Simulation summary

Q: What does scalar-relativistic r2SCAN give for a pair of neutral Cl and Nb atoms in vacuum (lowest electronic state found, interaction energy divided by the bare nuclear Coulomb repulsion) (remark: not checked against measurements)?
A: The screening function (0.6 Å apart) is 0.0444, the screening function (0.7 Å apart) is 0.0321, the screening function (0.8 Å apart) is 0.0234, the screening function (0.9 Å apart) is 0.0167, the screening function (1 Å apart) is 0.0118 and the screening function (1.1 Å apart) is 0.00839.

Task: estimate the scalar-relativistic r2SCAN result for a pair of neutral Pd and Sn atoms in vacuum (lowest electronic state found, interaction energy divided by the bare nuclear Coulomb repulsion) (remark: not checked against measurements).
Answer: screening function (0.35 Å apart) 0.0931, screening function (0.4 Å apart) 0.0734, screening function (0.45 Å apart) 0.0596, screening function (0.5 Å apart) 0.0493, screening function (0.6 Å apart) 0.0337 and screening function (0.7 Å apart) 0.0225

Q: What does scalar-relativistic r2SCAN give for a pair of neutral Y and Te atoms in vacuum (lowest electronic state found, interaction energy divided by the bare nuclear Coulomb repulsion) (remark: not checked against measurements)?
A: The screening function (2.4 Å apart) is -0.000300.

Q: What does scalar-relativistic r2SCAN give for an isolated pair of neutral S and Y atoms (lowest electronic state found, the interaction energy over the bare nuclei's repulsion) (remark: not checked against measurements)?
A: The screening function (1.8 Å apart) is -0.000260 and the screening function (2 Å apart) is -0.00101.

Task: estimate the scalar-relativistic r2SCAN result for a pair of neutral Ir and Tl atoms in vacuum (lowest electronic state found, interaction energy divided by the bare nuclear Coulomb repulsion) (remark: not checked against measurements; lacks spin-orbit coupling, which matters here).
Answer: screening function (2 Å apart) 3.58e-05, screening function (2.2 Å apart) -3.11e-05 and screening function (2.4 Å apart) -6.69e-05

Task: estimate the scalar-relativistic r2SCAN result for an isolated pair of neutral V and Sb atoms (lowest electronic state found, the interaction energy over the bare nuclei's repulsion) (remark: not checked against measurements).
Answer: screening function (0.25 Å apart) 0.175, screening function (0.3 Å apart) 0.135, screening function (0.35 Å apart) 0.106, screening function (0.4 Å apart) 0.0852, screening function (0.45 Å apart) 0.0696 and screening function (0.5 Å apart) 0.0573

Q: What does scalar-relativistic r2SCAN give for an isolated pair of neutral Mg and Tl atoms (lowest electronic state found, the interaction energy over the bare nuclei's repulsion) (remark: not checked against measurements)?
A: The screening function (0.25 Å apart) is 0.164, the screening function (0.3 Å apart) is 0.127, the screening function (0.35 Å apart) is 0.0998, the screening function (0.4 Å apart) is 0.0799, the screening function (0.45 Å apart) is 0.0644 and the screening function (0.5 Å apart) is 0.0521.

Q: What does scalar-relativistic r2SCAN give for an isolated pair of neutral Cr and Ru atoms (lowest electronic state found, the interaction energy over the bare nuclei's repulsion) (remark: not checked against measurements)?
A: The screening function (0.6 Å apart) is 0.0383, the screening function (0.7 Å apart) is 0.0244, the screening function (0.8 Å apart) is 0.0155, the screening function (0.9 Å apart) is 0.0100, the screening function (1 Å apart) is 0.00652 and the screening function (1.1 Å apart) is 0.00417.